Calculated properties

According to r²SCAN with semicore states, an O atom (bonded to 1 In, 1 Ga and 1 Zn at 1.78 to 2.13 Å) in InGaZnO4 in a low-density amorphous state at 4.75 g/cm³ (melt-quench model no. 6, without defects) (remark: such values missed their lab check; a learned potential made the glass) has a ¹⁷O C_Q of 5.25 MHz.
According to HSE06 on r²SCAN geometries, an O atom (bonded to 1 In, 1 Ga and 1 Zn; 3.33 Å from the defect) at interstitial H (charge -1; as H on metal; nearest metals Zn at 1.7 Å, In at 2.0 Å, Ga at 2.9 Å, Zn at 2.9 Å and Zn at 3.2 Å) in amorphous In-Ga-Zn oxide (In:Ga:Zn = 3:1:2) (remark: such values missed their lab check; a learned potential made the glass; usually not the lowest form at this charge) has a ¹⁷O C_Q of 5.61 MHz.
At the r²SCAN level, an O atom (bonded to 2 In and 1 Zn; 3.11 Å from the defect) at interstitial H (charge -1; as H on metal; nearest metals In at 1.9 Å, In at 2.0 Å, In at 2.7 Å, Zn at 2.9 Å and In at 3.2 Å) in amorphous In-Ga-Zn oxide (In:Ga:Zn = 3:1:1) (remark: such values missed their lab check; a learned potential made the glass; usually not the lowest form at this charge; includes a lasting rearrangement of the glass) shows a ¹⁷O C_Q of 5.08 MHz and an EFG asymmetry parameter η of 0.85.
At the HSE06 on r²SCAN geometries level, an O atom (bonded to 4 Zn; 2.85 Å from the defect) at an O vacancy holding one H (charge +1; as H on metal; the missing O was bonded to 1 In, 1 Ga and 2 Zn; nearest metals Ga at 1.9 Å, Zn at 2.0 Å, In at 2.5 Å, Zn at 2.6 Å and Zn at 3.3 Å) in a-InGaZnO (In:Ga:Zn = 1:1:4) (remark: such values missed their lab check; a learned potential made the glass) shows a ¹⁷O C_Q of -2.57 MHz.
According to HSE06 on r²SCAN geometries, an O atom (bonded to 1 In and 3 Zn; 3.73 Å from the defect) at interstitial H (charge -1; as H on metal; nearest metals Zn at 1.5 Å, In at 2.2 Å, Zn at 2.5 Å, In at 2.6 Å and Zn at 2.8 Å) in a-In-Zn-O (cation ratio In:Zn = 1:2) (remark: such values missed their lab check; a learned potential made the glass; usually not the lowest form at this charge; includes a lasting rearrangement of the glass) has a ¹⁷O C_Q of -2.43 MHz.
According to r²SCAN, an O atom (bonded to 1 Ga and 3 Zn at 1.88 to 2.20 Å) in a-InGaZnO (In:Ga:Zn = 2:1:1) (melt-quench model no. 4, without defects) (remark: such values missed their lab check; a learned potential made the glass) has a ¹⁷O C_Q of 3.45 MHz and an EFG asymmetry parameter η of 0.87.
According to r²SCAN, an O atom (bonded to 1 Ga and 2 Zn; 3.67 Å from the defect) at interstitial H (charge +1; as a hydroxyl; nearest metals Zn at 2.2 Å, Ga at 2.4 Å, In at 2.5 Å, In at 2.8 Å and In at 2.9 Å) in a-InGaZnO (In:Ga:Zn = 5:1:3) (remark: such values missed their lab check; a learned potential made the glass) has a ¹⁷O C_Q of 5.37 MHz and an EFG asymmetry parameter η of 0.56.
According to HSE06 on r²SCAN geometries, an O atom (bonded to 2 In and 2 Ga at 1.87 to 2.33 Å) in a-In-Ga-O (cation ratio In:Ga = 1:1) (melt-quench model no. 4, without defects) (remark: such values missed their lab check; a learned potential made the glass) has a ¹⁷O C_Q of -2.44 MHz.
At the r²SCAN level, an O atom (bonded to 1 In and 2 Zn; 2.22 Å from the defect) at an O vacancy (charge +2; the missing O was bonded to 3 In and 2 Zn; nearest metals In at 2.0 Å, In at 2.4 Å, Zn at 2.5 Å, Zn at 2.7 Å and In at 2.7 Å) in amorphous In-Zn oxide (In:Zn = 1:1) (remark: such values missed their lab check; a learned potential made the glass) shows a ¹⁷O C_Q of 4.11 MHz and an EFG asymmetry parameter η of 0.52.
According to r²SCAN, an O atom (bonded to 1 In and 3 Zn; 2.87 Å from the defect) at interstitial H (charge +1; as a hydroxyl; nearest metals Zn at 2.4 Å, Zn at 2.4 Å, Zn at 2.4 Å, In at 2.5 Å and In at 2.7 Å) in amorphous In-Zn oxide (In:Zn = 1:3) (remark: such values missed their lab check; a learned potential made the glass) has a ¹⁷O C_Q of -2.63 MHz and an EFG asymmetry parameter η of 0.61.
According to r²SCAN, an O atom (bonded to 1 Ga and 3 Zn; 2.92 Å from the defect) at an O vacancy holding two H (charge 0; as two H on metals; the missing O was bonded to 2 Ga and 1 Zn; nearest metals Ga at 1.8 Å, Zn at 2.0 Å, Zn at 2.5 Å, Zn at 2.6 Å and Zn at 3.5 Å) in a-Ga-Zn-O (cation ratio Ga:Zn = 1:2) (remark: such values missed their lab check; a learned potential made the glass; includes a lasting rearrangement of the glass) has a ¹⁷O C_Q of -2.53 MHz and an EFG asymmetry parameter η of 0.64.
According to LAK on r²SCAN geometries, an O atom (bonded to 1 In, 2 Ga and 1 Zn; 3.19 Å from the defect) at an O vacancy holding one H (charge -1; as H on metal; the missing O was bonded to 1 In, 2 Ga and 1 Zn; nearest metals Ga at 1.8 Å, In at 2.0 Å, In at 2.2 Å, Zn at 2.5 Å and In at 3.2 Å) in a-InGaZnO (In:Ga:Zn = 1:2:1) (remark: such values missed their lab check; a learned potential made the glass; the structure isn't a minimum in HSE06; metals trap two of the electrons, and in HSE06 such forms are almost never as stable as charge +1) has a ¹⁷O C_Q of 1.91 MHz.
At the r²SCAN with semicore states level, an O atom (bonded to 1 In and 3 Ga at 1.86 to 2.28 Å) in a-In-Ga-O (cation ratio In:Ga = 1:2) (melt-quench model no. 1, without defects) (remark: such values missed their lab check; a learned potential made the glass) shows a ¹⁷O C_Q of -3.77 MHz.
At the HSE06 on r²SCAN geometries level, an O atom (bonded to 1 In and 3 Zn at 2.00 to 2.11 Å) in a-InGaZnO (In:Ga:Zn = 4:2:3) (melt-quench model no. 4, without defects) (remark: such values missed their lab check; a learned potential made the glass) shows a ¹⁷O C_Q of -3.46 MHz.
At the HSE06 on r²SCAN geometries level, an O atom (bonded to 3 Ga; 3.51 Å from the defect) at interstitial H (charge -1; as H on metal; nearest metals Zn at 1.6 Å, Ga at 2.2 Å, Ga at 2.4 Å, Ga at 2.9 Å and Ga at 3.0 Å) in a-Ga-Zn-O (cation ratio Ga:Zn = 1:1) (remark: such values missed their lab check; a learned potential made the glass; usually not the lowest form at this charge) shows a ¹⁷O C_Q of 4.29 MHz.
At the HSE06 on r²SCAN geometries level, an O atom (bonded to 2 In and 1 Ga; 3.38 Å from the defect) at interstitial H (charge -1; as H on metal; nearest metals In at 1.8 Å, Ga at 2.7 Å, In at 2.9 Å, Ga at 3.3 Å and Ga at 3.7 Å) in a-InGaZnO (In:Ga:Zn = 2:2:1) (remark: such values missed their lab check; a learned potential made the glass; usually not the lowest form at this charge; includes a lasting rearrangement of the glass) shows a ¹⁷O C_Q of 6.56 MHz.
At the r²SCAN level, an O atom (bonded to 1 In, 2 Ga and 1 Zn; 2.83 Å from the defect) at an O vacancy (charge 0; the missing O was bonded to 1 In, 1 Ga and 2 Zn; nearest metals Ga at 1.6 Å, In at 1.7 Å, Zn at 2.4 Å, Zn at 2.5 Å and Zn at 3.5 Å) in amorphous In-Ga-Zn oxide (In:Ga:Zn = 4:1:1) (remark: such values missed their lab check; a learned potential made the glass) shows a ¹⁷O C_Q of 3.06 MHz and an EFG asymmetry parameter η of 0.85.
According to r²SCAN, an O atom (neighbours In at 2.12 Å (which has 5 O), In at 2.15 Å (5 O), In at 2.24 Å (4 O), In at 2.43 Å (5 O); 2.59 Å from the defect) at interstitial H (charge -1; as H on metal; nearest metals In at 1.9 Å, In at 1.9 Å, In at 2.6 Å, In at 2.6 Å and In at 3.8 Å) in amorphous In2O3 (remark: such values missed their lab check; a learned potential made the glass; usually not the lowest form at this charge) has a ¹⁷O C_Q of 2.00 MHz and an EFG asymmetry parameter η of 0.73.
At the LAK on r²SCAN geometries level, an O atom (bonded to 1 Ga and 2 Zn at 1.81 to 1.94 Å) in a-Ga-Zn-O (cation ratio Ga:Zn = 2:1) (melt-quench model no. 2, without defects) (remark: such values missed their lab check; a learned potential made the glass) shows a ¹⁷O C_Q of -3.75 MHz.
At the r²SCAN level, an O atom (bonded to 4 In; 2.94 Å from the defect) at an O vacancy (charge +2; the missing O was bonded to 4 In; nearest metals In at 2.4 Å, In at 2.5 Å, In at 2.6 Å, In at 3.1 Å and In at 3.2 Å) in a-In-Ga-O (cation ratio In:Ga = 3:1) (remark: such values missed their lab check; a learned potential made the glass; includes a lasting rearrangement of the glass) shows a ¹⁷O C_Q of 2.35 MHz and an EFG asymmetry parameter η of 0.48.
At the r²SCAN with semicore states level, an O atom (bonded to 3 Zn at 1.90 to 1.92 Å) in a-InGaZnO (In:Ga:Zn = 2:1:2) (melt-quench model no. 2, without defects) (remark: such values missed their lab check; a learned potential made the glass) shows a ¹⁷O C_Q of 3.20 MHz.
At the r²SCAN level, an O atom (bonded to 2 In and 1 Zn; to 2 In and 2 Zn without the defect; 3.82 Å from the defect) at interstitial H (charge +1; as a hydroxyl; nearest metals In at 2.5 Å, In at 2.7 Å, In at 2.7 Å, Zn at 2.8 Å and Zn at 3.0 Å) in amorphous In-Ga-Zn oxide (In:Ga:Zn = 5:1:6) (remark: such values missed their lab check; a learned potential made the glass) shows a ¹⁷O C_Q of 2.70 MHz and an EFG asymmetry parameter η of 0.45.